compound, space group, method, result
Ba4 Mo3 O12 Sr1, Immm, r2SCAN+U, mean Bader charge (Ba) 1.60 e; mean Bader charge (Sr) 1.55 e; mean Bader charge (Mo) 2.53 e; mean Bader charge (O) -1.29 e
Cs1 Se3 Ti1 Tl1, C2/m, r2SCAN+rVV10, energy above hull 25 meV/atom; cohesive energy 3.87 eV/atom; density 5.05 g/cm³; formation energy with spin-orbit coupling -1.156 eV/atom
F6 Ir1 K1 Ni1, Imma, r2SCAN+U, "electrons per atom (filled shells, F 2p) 5.6; band centre from the valence band top (filled shells, F 2p) -5.14 eV"
As4 Cu2 Sr3, C2/m, r²SCAN, field gradient Vzz (Cu) -5.68 ×10²¹ V/m²; field gradient's asymmetry (Cu) 0.91; quadrupole coupling size (Cu) 30.2 MHz; highest NQR line (Cu) 17.1 MHz
TiV5, P-1, r²SCAN, plasma frequency 3.83 eV; rms Fermi velocity 2.77 ×10⁵ m/s; resistivity times mean free path 10.0 ×10⁻¹⁶ Ω m²; lowest plasma frequency 3.77 eV; highest plasma frequency 3.95 eV; resistivity times mean free path along best axis 9.21 ×10⁻¹⁶ Ω m²
DyCo(CN)6, P63/mmc, r²SCAN, volume 22 Å³/atom
Mg4 N8 Ta3 Zr1, R-3m, r²SCAN, formation energy -1.3 eV/atom
C6H4ClN3O4, P21, r2SCAN+rVV10 shifted to the HSE06 gap, refractive index at long wavelengths 1.97; electronic permittivity 3.87; refractive index at 589 nm 2.13; birefringence at long wavelengths 0.490; birefringence at 589 nm 0.665; Abbe number 5.7
MgGa2Br2Cl6, P-3, r2SCAN+rVV10, field gradient Vzz (Mg) -0.077 ×10²¹ V/m²; field gradient's asymmetry (Mg) 0.00; quadrupole coupling size (Mg) 0.372 MHz; highest NQR line (Mg) 0.111 MHz; field gradient Vzz (Ga) -5.78 ×10²¹ V/m²; field gradient's asymmetry (Ga) 0.00
NiSn2F6, C2/c, r2SCAN+U, Neel temperature 1.9 K; mean field temperature 3.1 K; Curie Weiss temperature -2.8 K; magnon bandwidth 0.89 meV; fastest magnon speed 0.38 km/s; slowest magnon speed 0.17 km/s
Cr1 F6 Li3, C2/c, r2SCAN+U, electron mass (at 7° from [10−1]) 42 m_e
Al6 Cu1 Pd5, Cmmm, r²SCAN, plasma frequency 6.81 eV; rms Fermi velocity 9.80 ×10⁵ m/s; resistivity times mean free path 10.8 ×10⁻¹⁶ Ω m²; lowest plasma frequency 6.38 eV; highest plasma frequency 7.07 eV; resistivity times mean free path along best axis 10.1 ×10⁻¹⁶ Ω m²